Simulation summary

We ran PBEsol on Ba1 Ni4 O7 (space group P6$_3$/m) (remark: without LO-TO splitting) and found that its highest optical phonon frequency at Γ is 638 1/cm.